Computed values

hexagonal AlBNSb in #187 by PBE+D3(BJ) → lowest q = 0 optical phonon frequency ν_opt (minus sign if imaginary) -265.5 cm^-1
rhombohedral ScInN₂ in #166, +1.5% uniaxial strain along [0001] by DFT (PBE) → static εr 52.7